Compound & System & Functional & Remark & 200 °C forward rate constant, log10(k/s⁻¹) & 300 °C forward rate constant, log10(k/s⁻¹) & 400 °C forward rate constant, log10(k/s⁻¹) \\
\hline
surface reaction (CH$_3$)$_3$CNH$_2$_ads → CH$_3$C(CH$_2$)(CH$_3$)NH$_2$_ads + H_ads on Mo(110) with 2.7 × 10¹⁴ cm⁻² of preadsorbed CH$_2$CHCH$_2$ & 1.12 nm² cell & harmonic transition-state theory on RPBE//rev-vdW-DF2 & may be too fast, as any rise to the separated fragments isn't counted; the reactant is unbound in this method, so this means little & 3.6 & 5.1 & 6.1 \\